compound; space group; system; functional; result; experimental value
PbIBr; I4/m; -; GGA-PBE; calculated band gap 2.60 eV; -
KLi2BAs2; I4/mmm; -; r²SCAN; volume 22.4 Å³/atom; -
FeWSi; Cmcm; -; r²SCAN; "density 12.06 g/cm³; energy above competing phases -54 meV/atom; cohesive energy 6.03 eV/atom; states at Fermi level 0.44 per eV per atom"; -
V4AsCl5; C2/m; -; HSE; calculated least direct gap 2.88 eV; -
ZnTa; Pm-3m; -; r²SCAN; formation energy 0.18 eV/atom; -
TiNbSn; P63/mmc; -; r²SCAN; "density 7.81 g/cm³; cohesive energy 5.11 eV/atom; states at Fermi level 0.854 per eV per atom"; -
InLaTe2; I41md; -; HSE; calculated band gap 0.47 eV; -
hexagonal yttrium trihydroxide; P63/m; -; r2SCAN+rVV10; "density 3.91 g/cm³; energy above competing phases -28 meV/atom; cohesive energy 4.99 eV/atom"; density 3.9 g/cm³
P2Cl5OF; P-1; -; r2SCAN+D4; magnetic moment 0.00 μB/atom; -
Mn2OF2; Pna21; -; r2SCAN+U; "density 4.40 g/cm³; energy above competing phases 46 meV/atom"; -
CoIBr; I212121; -; a study of an altermagnet's splitting in HSE06 (with r2SCAN+U+rVV10's k-mesh correction); mean altermagnetic splitting in HSE06 0.089 eV; -
VLiCl3; C2/m; -; r2SCAN+U+rVV10; formation energy -1.77 eV/atom; -
MnCa3Li5N6; P31m; -; the RPA on formation and cohesion (on PBEsol's orbitals); cohesive energy by the RPA 3.52 eV per atom; -
Pd3K2Se4; Fddd; -; r2SCAN+rVV10; formation energy -0.79 eV/atom; -
MnTcO3; R3c; transition: Néel; r2SCAN+U fit to orders, mean field; mean-field Néel temperature by the fit to orders 657 K; -
BaRh2Pb3; P6/mmm; -; r²SCAN; formation energy -0.20 eV/atom; -